Computed values

formula	symmetry	case	theory	formation energy per atom [eV per atom]	expt.
Nb7N8	Fm-3m	-	DFT-r2SCAN	-1.2	-
Y4Zr3O12	P-1	-	DFT-r2SCAN	-3.8	-
Mn4AsTe3	P-43m	-	DFT-r2SCAN	-0.4	-
boron phosphide	R3m	-	DFT-HSE06	-0.5	BP (cubic, F-43m): formation enthalpy = -27.6 kcal/mol, or -0.598 eV/atom (298 K)
Pd5BH4	I4	-	DFT-r2SCAN	-0.1	-
perovskite YGaO3	-	-	DFT-r2SCAN	-3.0	-
InSb3O6	Ia-3	-	r2SCAN+rVV10	-1.3	-
vanadium(V) oxide	Cc	-	r2SCAN+U	-2.3	V2O5 (orthorhombic, Pmmn): formation enthalpy = -1558 kJ/mol (298 K)
BaGeSi	Pmn21	-	DFT-r2SCAN	-0.5	-
CdIn3AsSe4	R3m	-	HSEsol	-0.6	-
Cs2Er2WO4(AsO4)2	P2_12_12_1	-	PBE0	-2.4	-
silver indium selenide	R-3m	-	r2SCAN+rVV10	-0.5	AgInSe2 (I-42d): formation enthalpy = -241.8 kJ/mol, or -0.6265 eV/atom
Bi3SbS6	C2/m	-	DFT-r2SCAN	-0.4	-
ZnGa4P4S	Imm2	-	r2SCAN+rVV10	-0.6	-
LiGa6Ge	R-3m	no spin	r2SCAN+rVV10	-0.1	-
Sc3CoC4	Immm	-	DFT-r2SCAN	-0.5	-
LiSc2O3	I4/mmm	-	DFT-r2SCAN	-3.2	-
aluminium vanadate	Imma	-	DFT-r2SCAN	-2.8	-
OsAsSe	P21/c	-	r2SCAN+rVV10	-0.3	-
terbium niobate	I4_1/amd	-	DFT-r2SCAN	-3.4	-
Sn3Ge4Si	R3m	-	r2SCAN+rVV10	0.1	-
Li3UO3N	Immm	-	DFT-r2SCAN	-2.3	-
Ag3Pb2Ge3As6	I-43m	-	DFT-r2SCAN	-0.1	-
Ba2CuTeO6	C2/m	-	r2SCAN+U	-2.1	-
ferric titanate	Pbcn	-	r2SCAN+U	-2.2	Fe2TiO5 (pseudobrookite, Cmcm): formation enthalpy = -1753.5 kJ/mol (298 K)
Li6Ca2SnS6	R-3	-	DFT-r2SCAN	-1.6	-
Na7Ge3Se7	P-1	-	r2SCAN+rVV10	-1.0	-
KBaPb2Hf2TiTaS12	P-1	-	DFT-r2SCAN	-1.5	-
MgGa2SnN4	Pmn2_1	-	DFT-r2SCAN	-0.6	-
Rb3Ge2Br7	P21/c	-	r2SCAN+rVV10	-1.3	-
cubic spinel zinc germanate	-	-	DFT-r2SCAN	-1.7	-
CsFe4Se4	Amm2	-	DFT-r2SCAN	-0.6	-